amorphous In-Ga-Zn-O (In:Ga:Zn = 4:1:1), In atom (with a share of the trapped electrons; neighbours O at 2.19, 2.22, 2.38 and 2.50 Å; nearest metal Ga at 2.70 Å; 1.72 Å from the defect) at an O vacancy holding one H (charge -1; as H on metal; the missing O was bonded to 2 In, 1 Ga and 1 Zn; nearest metals In at 1.7 Å, Ga at 1.8 Å, Zn at 2.3 Å, In at 2.5 Å and Zn at 3.8 Å)
functional: HSE06 ΔSCF on r²SCAN geometries
remark: not checked against measurements; a learned potential made the glass; metals trap two of the electrons, and in HSE06 such forms are almost never as stable as charge +1; without the cell's charged background, about 0.2 eV higher per unit of positive charge
XPS chemical shift ΔE_b of the In 3d level relative to its mean in the defect-free film: 0.23 eV

a-InGaO (In:Ga = 3:1), In atom (with a share of the trapped electrons; neighbours O at 2.07, 2.13, 2.15 and 2.45 Å; nearest metal In at 2.91 Å; 2.76 Å from the defect) at interstitial H (charge -1; as a hydroxyl; nearest metals Ga at 2.7 Å, Ga at 2.7 Å, In at 2.8 Å, In at 2.8 Å and Ga at 3.2 Å)
functional: LAK ΔSCF on r²SCAN geometries
remark: not checked against measurements; a learned potential made the glass; metals trap two of the electrons, and in HSE06 such forms are almost never as stable as charge +1; includes a lasting rearrangement of the glass; without the cell's charged background, about 0.2 eV higher per unit of positive charge
XPS chemical shift ΔE_b of the In 3d level relative to its mean in the defect-free film: -0.33 eV

a-InGaO (In:Ga = 2:1), In atom (with a share of the trapped electrons; neighbours O at 2.13, 2.19, 2.21 and 2.39 Å; nearest metal Ga at 2.86 Å; 1.9 Å from the defect) at an O vacancy (charge 0; the missing O was bonded to 2 In and 1 Ga; nearest metals Ga at 1.6 Å, In at 1.9 Å, In at 2.6 Å, Ga at 3.1 Å and In at 3.6 Å)
functional: HSE06 ΔSCF on r²SCAN geometries
remark: not checked against measurements; a learned potential made the glass
XPS chemical shift ΔE_b of the In 3d level relative to its mean in the defect-free film: -0.19 eV

a-InZnO (In:Zn = 2:1), nearest metal to an H on metal at interstitial H (charge -1)
functional: r²SCAN ΔSCF
remark: not checked against measurements; a learned potential made the glass; without the cell's charged background, about 0.2 eV higher per unit of positive charge; some sites aren't minima in HSE06; some sites include a lasting rearrangement of the glass; most sites probably have a lower form
mean In 3d core-level binding-energy shift over 17 In sites (relative to the In mean in the defect-free film): -0.08 eV
minimum In 3d core-level shift (CLS) across 17 In sites, referenced to the mean In binding energy in the defect-free film: -0.41 eV
In 3d core-level binding energy shift relative to the In average in the defect-free film (maximum over 17 sites where the atom is In): 0.23 eV
In 3d core-level binding energy shift relative to the In average in the defect-free film, averaged over the 3 sites bonded to 4 O and 1 H: 0.00 eV
In 3d core-level binding energy shift relative to the In average in the defect-free film, averaged over the 14 sites bonded to 5 O and 1 H: -0.10 eV